Compound	Case	Method	Average length of the bonds undergoing the stretching vibration [Å]
α-cristobalite SiO2(101) with 4.9 single silanols per nm²	band of the antisymmetric Si-C stretch of CH3 bonded to Si (mixed with the motion of the slab's own bonds; rock of CH3 bonded to Si; 2 modes per cell) at the reacting site before the step O-SiMe3* + AlMe3 → O-AlMe2* + SiMe4 (earlier: SiMe3(NMe2) binds at O-H and loses NMe2 as HNMe2), 1.6 nm² cell	rev-vdW-DF2	1.870